[hybrid DFT (HSE06)] monoclinic HfO2, lanthanum-sulfur pair (La_Hf–S_O), ground-state structure at each charge state q (remark: not checked against measurements): (+/-) defect level above the top of the valence band = 2.32 eV, pressure dependence of the (+1/-1) level above EV, d(ET − EV)/dP = -9 meV/GPa, d[EC − ε(+1/-1)]/dP = 9 meV/GPa